Formula	Symmetry	Case	Method	Result
C4 Ir1 Y3	C2/m, No. 12	Ir-193 Moessbauer spectrometry	r2SCAN	Ir Mössbauer shift δ (w.r.t. Ir metal) 1.80 mm/s
KNaMnO2	Cccm	-	r2SCAN+U	principal component of the electric field gradient at the sodium site -1.85 ×10²¹ V/m²; Na quadrupolar asymmetry parameter ηQ 0.81; size of the Na NMR quadrupolar coupling CQ 4.65 MHz; highest NQR transition frequency for Na 2.57 MHz; principal component of the electric field gradient at the manganese site 4.16 ×10²¹ V/m²; Mn quadrupolar asymmetry parameter ηQ 0.36
Ga4 Ir3 Sr1	P4/mmm, No. 123	-	r2SCAN	Sr 4d partial density of states at the Fermi level per eV per Sr atom 0.20; Ir 5d partial density of states at the Fermi level per eV per Ir atom 0.55; Ga 4s partial density of states at the Fermi level per eV per Ga atom 0.041; Ga 4p partial density of states at the Fermi level per eV per Ga atom 0.32
Pd6 Sc1 Si4	P-6m2, No. 187	-	r2SCAN	L* value 74; CIE 1976 a* coordinate 0.00; colour coordinate b* -2; CIELAB chroma C* 2
Bi1 Sb1 Sc2 Ti2	I4mm, No. 107	-	r2SCAN	largest spin magnetic moment in an atom-centered sphere 1.21 μ_B; E(best non-AM order) − E(best AM order) -85 meV per magnetic atom
La2Pd4AlSi3	P-4m2	-	r2SCAN	number of electrons in occupied 5d states per La atom 2.2; centroid of the occupied La 5d PDOS (EF = 0) -2.50 eV; number of electrons in occupied 4f states per La atom 0.2; centroid of the occupied La 4f PDOS (EF = 0) -2.10 eV; number of electrons in occupied 4d states per Pd atom 9.2; centroid of the occupied Pd 4d PDOS (EF = 0) -3.85 eV
Al1 Cl1 I2	Cm, No. 8	-	r2SCAN+rVV10	principal component of the electric field gradient at the aluminum site -3.28 ×10²¹ V/m²; Al quadrupolar asymmetry parameter ηQ 0.55; size of the Al NMR quadrupolar coupling CQ 11.6 MHz; highest NQR transition frequency for Al 3.31 MHz; principal component of the electric field gradient at the chlorine site 12.9 ×10²¹ V/m²; Cl quadrupolar asymmetry parameter ηQ 0.02
As4 Hf1 Ni2 Pd2 Ti1 Zr1	Pm, No. 6	-	r2SCAN	size of the Zr NMR quadrupolar coupling CQ 17.8 MHz; highest NQR transition frequency for Zr 5.29 MHz; principal component of the electric field gradient at the titanium site 3.17 ×10²¹ V/m²; Ti quadrupolar asymmetry parameter ηQ 0.72; size of the Ti NMR quadrupolar coupling CQ 18.9 MHz; highest NQR transition frequency for Ti 3.84 MHz
C4 Co1 N6	Pnnm, No. 58	-	HSE06	theoretical bandgap energy 3.98 eV
Ga1 Ho6 Ni2	Immm, No. 71	-	r2SCAN	density of states at the Fermi energy 0.80 per eV per atom
Np2 Pa1 Se6 Tl2	C2/m, No. 12	-	HSE06	theoretical smallest valence-to-conduction band separation at the same k-point 2.05 eV
As1 Ir1 Te4	P2/m, No. 10	-	r2SCAN+rVV10	imaginary dielectric function ε2 (interband only) at 3 eV 17; imaginary dielectric function ε2 (interband only) at 5 eV 6.1
Al5 Mn1 Ni1 Zr1	I4mm, No. 107	-	r2SCAN	imaginary dielectric function ε2 (interband only) at 0.5 eV 30; imaginary dielectric function ε2 (interband only) at 0.75 eV 29; imaginary dielectric function ε2 (interband only) at 1 eV 35; imaginary dielectric function ε2 (interband only) at 1.25 eV 32; imaginary dielectric function ε2 (interband only) at 1.5 eV 27; imaginary dielectric function ε2 (interband only) at 2 eV 22
Ru1 Zr3	Cmcm, No. 63	-	r2SCAN	density of states at the Fermi energy 1.15 per eV per atom
NbVO4	C2221	-	r2SCAN+U	magnetic polarization J 0.32 T
Sn11 Y5	Immm, No. 71	-	r2SCAN	elastic constant C11 117 GPa; elastic constant C12 58.7 GPa; elastic constant C13 34.5 GPa; elastic constant C22 103 GPa; elastic constant C23 40.9 GPa; elastic constant C33 89.5 GPa
Sr2UO4	Pbam	-	HSE06	highest U on-site moment magnitude within atom-centered spheres 1.62 μ_B
RhPSe	Pca21	-	r2SCAN	elastic constant C44 81.5 GPa; elastic constant C55 85.5 GPa; elastic constant C66 83.8 GPa
neltnerite (CaMn₆SiO₁₂)	-	-	r2SCAN+U shifted to the HSE06 gap	no(589 nm) 2.40; refractive index n in the crystallographic c direction at λ = 589 nm 2.43
C₇H₄N₂O₂Se	P2₁, No. 4	-	HSE06	theoretical smallest valence-to-conduction band separation at the same k-point 2.96 eV; theoretical fundamental gap including spin–orbit effects 2.96 eV
Al1 In1 Zn2 Zr2	P-6m2, No. 187	-	r2SCAN	Drude plasma frequency 2.97 eV; RMS Fermi velocity 4.19 ×10⁵ m/s; product of resistivity and mean free path 25.1 ×10⁻¹⁶ Ω m²; lowest Drude plasma frequency 2.37 eV; ωp,max 3.90 eV; ρλ product along the best axis 15.5 ×10⁻¹⁶ Ω m²
CsP4N7	Pnma	-	r2SCAN	average electron effective mass 0.92 m₀
Th3Ni3Sn4	I-43d	-	r2SCAN	elastic constant C11 150 GPa; elastic constant C12 76.9 GPa; elastic constant C44 33.5 GPa
Cr3 Ru2 V4	P-3m1, No. 164	-	r2SCAN	largest spin magnetic moment in an atom-centered sphere 2.23 μ_B